| compound | space group | theory | net magnetization [μB per atom] |
|---|---|---|---|
| Rb4Au5 | R-3m | PBEsol | 0.00 |
| CsBiMgF6 | F-43m | HSE06 | 0.00 |
| Hg2Ni3F12 | R-3 | r2SCAN+U | 0.00 |
| LaCo3Ge2 | P6/mmm | r²SCAN | 0.00 |
| MnS | I4/mmm | r²SCAN | 0.00 |
| Tl2AgCuTe2 | P-4m2 | r²SCAN | 0.00 |
| Ba3InO3N | Pmn2_1 | r2SCAN+rVV10 | 0.00 |
| YbAlB4 | Cmmm | r²SCAN | 0.00 |
| TiCoAs | P-62m | r²SCAN | 0.00 |
| Ti4MoAl5 | P4/mmm | r²SCAN | 0.00 |
| BaGe2S5 | Cm | r2SCAN+rVV10 | 0.00 |
| YPt4Al4 | P6_3/mmc | PBEsol | 0.00 |